Task: estimate the PET-OMat-S (machine-learned potential) result for MgTaBi [P4/nmm] (remark: doubtful: the cell is unstable against strain in DFT).
Answer: C44 19.43 GPa and Poisson's ratio (Voigt–Reuss–Hill average) 0.374